| formula | symmetry | theory | result | measured |
|---|---|---|---|---|
| B1 SrO | - | G0W0 from r2SCAN | least direct gap by G0W0 from r2SCAN 5.74 eV; excess of the least direct gap over the band gap by G0W0 from r2SCAN 0.13 eV | smallest direct gap = 5.79 eV (NaCl type, single crystal, 2 K, direct gap at X point) |
| cubic copper protactinium selenide (Cu3PaSe4) | P-43m, no. 215 | HSE06 | theoretical least direct gap 1.30 eV | - |
| GaAs containing 10^17 Be atoms/cm³, grown at 750 °C and anion richness 0.6 (0 = anion-poor, 1 = anion-rich) | - | r2SCAN | log10 of the holes per cm³ 16.98; log10 of the compensating charge per cm³ 12.05; log10 of the solubility per cm³ 20.64; supersaturation -1.42 eV | - |
| BN: monolayer hexagonal BN with 2 C and 2 O added, structure 4e5134 | - | PBEsol | energy from the start -0.07 eV | - |
| monoclinic ThGeSe(001) surface | P21/m, no. 11 | r2SCAN+rVV10 | surface energy 0.59 J/m2 | - |
| monoclinic SbAsO4 | P21/m, no. 11 | r2SCAN+rVV10 | hole self-trapping energy 0.35 eV; depth of the self-trapped hole's level 1.26 eV | - |
| orthorhombic Ru4SiP(102) surface | Pmc21, no. 26 | learned potential, on a structure that it relaxed and DFT didn't | adsorption energy of N by a learned potential, which relaxed the structure -0.46 eV; adsorption energy of O by a learned potential, which relaxed the structure -0.24 eV; adsorption energy of N less that of O by a learned potential, which relaxed the structure -0.22 eV | - |
| trigonal NaKSO4 | P-3m1, no. 164 | r²SCAN | density 2.72 g/cm³; energy above competing phases 34 meV/atom; cohesive energy 4.30 eV/atom | - |